DFT results

Compound & Space group & System & Method & Result \\
\hline
ScZnInO4 & R3m & - & SevenNet-l3i5 (machine-learned potential) & lowest zone-center optical phonon frequency (negative if imaginary) 78.64 cm-1 \\
ordered Al$_{0.75}$In$_{0.25}$ & Pm$\bar{3}$m & (111) plane strained biaxially by +1.5% & MACE-MPA-0 (machine-learned potential) & lowest zone-center optical phonon frequency (negative if imaginary) 85.68 cm-1 \\
titanium diboride (TiB$_{2}$) & P6/mmm & using the HfB$_{2}$ cell parameters & PET-OMat-S (machine-learned potential) & lowest zone-center optical phonon frequency (negative if imaginary) 359.1 cm-1 \\
Cu2ScAlO4 & P-3m1 & - & DFT-PBE & lowest zone-center optical phonon frequency (negative if imaginary) 56.79 cm-1; mean electronic dielectric constant ε$_{∞}$ 5.713 \\
Ga1 In1 S1 Se1 & - & atomically thin sheet & WC & lowest zone-center optical phonon frequency (negative if imaginary) 45.04 cm-1 \\
O5 V1 W1 & Amm2 & - & CHGNet 0.3.0 (machine-learned potential) & lowest zone-center optical phonon frequency (negative if imaginary) -353.3 cm-1 \\
C5 Si4 Ta1 & P3m1 & - & PET-OMat-S (machine-learned potential) & lowest zone-center optical phonon frequency (negative if imaginary) 80.04 cm-1 \\
Y2InGaO6 & R3 & - & DFT-PBEsol & lowest zone-center optical phonon frequency (negative if imaginary) 134.9 cm-1 \\